{"formula": "zinc-blende TaN", "xc": "DFT (PBEsol)", "near-Fermi-level density of states (DOS, window half-width ≈ 0.2 eV) [states/eV per atom]": 0.628, "average Fermi velocity [10⁵ m/s]": 4.056}
{"formula": "C15 CaAl2", "case": "at p = 2 GPa", "observed": "CaAl2 (Fd-3m) at ambient pressure: melting point 1353 K", "xc": "DFT (PBEsol)", "near-Fermi-level density of states (DOS, window half-width ≈ 0.2 eV) [states/eV per atom]": 0.466, "melting temperature Tm [K]": 1613}
{"formula": "Al1 B4 Ga1 V4", "sg": "Cmmm", "xc": "DFT (PBEsol)", "near-Fermi-level density of states (DOS, window half-width ≈ 0.2 eV) [states/eV per atom]": 0.929}
{"formula": "S2 Se2 V1 W1", "sg": "P-6m2", "xc": "DFT (PBE)", "near-Fermi-level density of states (DOS, window half-width ≈ 0.2 eV) [states/eV per atom]": 0.231, "spin polarization near the Fermi level [%]": -7.78, "maximum atom-resolved spin moment [μB]": 0.764}
{"formula": "Pd2Ni2GeSi3", "sg": "Pm", "case": "+1.5% biaxial strain in the (010) plane", "xc": "DFT (r2SCAN)", "near-Fermi-level density of states (DOS, window half-width ≈ 0.2 eV) [states/eV per atom]": 0.278, "E(ε) − E(0) [meV per atom]": 3.077, "⟨σ∥⟩ (tension positive) [GPa]": 1.618}
{"formula": "Co1 Mo1 Si2 Zr1", "sg": "I-4m2", "case": "+1% biaxial strain parallel to (001)", "xc": "LAK", "near-Fermi-level density of states (DOS, window half-width ≈ 0.2 eV) [states/eV per atom]": 0.553, "spin polarization near the Fermi level [%]": 4.15, "maximum atom-resolved spin moment [μB]": 1.618}
{"formula": "Ge2 Ir1 Ni1", "sg": "Pmn21", "case": "-2% biaxial strain parallel to (001)", "xc": "DFT (PBEsol)", "near-Fermi-level density of states (DOS, window half-width ≈ 0.2 eV) [states/eV per atom]": 0.185, "E(ε) − E(0) [meV per atom]": 10.57, "⟨σ∥⟩ (tension positive) [GPa]": -5.865}
{"formula": "Cr1 Cu1 Se1 Te1", "sg": "P3m1", "xc": "DFT (r2SCAN)", "near-Fermi-level density of states (DOS, window half-width ≈ 0.2 eV) [states/eV per atom]": 0.204, "average Fermi velocity [10⁵ m/s]": 3.527, "spin polarization near the Fermi level [%]": 70.35, "maximum atom-resolved spin moment [μB]": 3.297}
{"formula": "Mo1 O2 S1 Sr1", "sg": "P4/mmm", "xc": "WC", "near-Fermi-level density of states (DOS, window half-width ≈ 0.2 eV) [states/eV per atom]": 0.498}
{"formula": "ZrCrN2", "sg": "P-3m1", "xc": "DFT (PBEsol)", "remark": "not the ground state", "near-Fermi-level density of states (DOS, window half-width ≈ 0.2 eV) [states/eV per atom]": 0.367, "average Fermi velocity [10⁵ m/s]": 2.977, "spin polarization near the Fermi level [%]": 46.06, "maximum atom-resolved spin moment [μB]": 2.249}
{"formula": "Ni3 Sb1 Sn3", "sg": "Cm", "case": "+1.5% biaxial strain parallel to (100)", "xc": "DFT (PBEsol)", "near-Fermi-level density of states (DOS, window half-width ≈ 0.2 eV) [states/eV per atom]": 0.468}
{"formula": "Cl2 Cu1 F2 In1", "sg": "P4mm", "xc": "PBE+D2", "near-Fermi-level density of states (DOS, window half-width ≈ 0.2 eV) [states/eV per atom]": 0.230}
{"formula": "Ta2WMoC4", "sg": "Amm2", "xc": "DFT (r2SCAN)", "near-Fermi-level density of states (DOS, window half-width ≈ 0.2 eV) [states/eV per atom]": 0.600}
{"formula": "WMo", "sg": "Cmmm", "xc": "revPBE", "near-Fermi-level density of states (DOS, window half-width ≈ 0.2 eV) [states/eV per atom]": 0.532, "Hill shear modulus [GPa]": 131.0, "polycrystalline Young's modulus (Hill) [GPa]": 340.4, "total energy with respect to the CsCl structure type [meV per atom]": 7.65}
{"formula": "TiRu3CN3", "sg": "P3m1", "case": "on the lattice of TiMo3CN3", "xc": "LAK", "near-Fermi-level density of states (DOS, window half-width ≈ 0.2 eV) [states/eV per atom]": 0.549, "spin polarization near the Fermi level [%]": -1.72, "maximum atom-resolved spin moment [μB]": 0.917}
{"formula": "Sn2GeSi", "sg": "R3m", "xc": "DFT (LDA)", "near-Fermi-level density of states (DOS, window half-width ≈ 0.2 eV) [states/eV per atom]": 0.188, "average Fermi velocity [10⁵ m/s]": 4.734}